Formula  System  Functional  QTAIM charge of the reacting F atom in the transition state [e]  QTAIM charge of the reacting Ga atom in the transition state [e]  QTAIM charge of the reacting N atom in the transition state [e]
fluorinated bixbyite In₂O₃(111), F areal density 3.4 × 10¹⁴ cm⁻²  ligand transfer F* + Ga(NMe2)3 → NMe2* + GaF(NMe2)2, which hands NMe2 to a top In atom (originally bonded to 3 O and 3 F), surface unit cell of 1.78 nm²  r2SCAN+rVV10  -0.80  1.82  -1.12